First-principles data

1. monoclinic SnPbSi2O8 (P2/m, No. 10): SOGGA formation energy -1.90 eV atom⁻¹
2. rhombohedral Rb2K2BeP2 (R-3m, No. 166): HSE formation energy -0.41 eV atom⁻¹
3. tetragonal AlCu3 (P4/mmm, No. 123): DFT-LDA formation energy -0.20 eV atom⁻¹ [measured: AlCu3 (phase not stated): formation enthalpy = -16.8 kcal/mol (298 K)]
4. cubic In3Zn (Pm-3m, No. 221): r²SCAN formation energy 0.10 eV atom⁻¹
5. monoclinic ordered Sn0.1Si0.3Ge0.6 (Cm, No. 8): PET-OMAD-S (machine-learned potential) formation energy 0.04 eV atom⁻¹
6. tetragonal AuAg2Zn (I4/mmm, No. 139): optB88-vdW formation energy -0.09 eV atom⁻¹
7. rhombohedral Ti3N (R-3c, No. 167): mBEEF formation energy -1.01 eV atom⁻¹
8. cubic ordered Mg0.75Hg0.25Se (P-43m, No. 215): PET-OMAD-S (machine-learned potential) formation energy -0.95 eV atom⁻¹
9. rhombohedral KLaTe2 (R-3m, No. 166): SCAN+rVV10 formation energy -1.68 eV atom⁻¹
10. rhombohedral SrSbO3 (R-3, No. 148): SevenNet-l3i5 (machine-learned potential) formation energy -2.03 eV atom⁻¹
11. orthorhombic Sc3InO (Pmmm, No. 47): r²SCAN formation energy -1.56 eV atom⁻¹
12. monoclinic TaPtGe (P2_1/m, No. 11): r²SCAN formation energy -0.38 eV atom⁻¹